compound  space group  functional  calculated least direct gap [eV]
orthorhombic K₃O₄V  Pmn2₁  hybrid DFT (HSE06)  5.40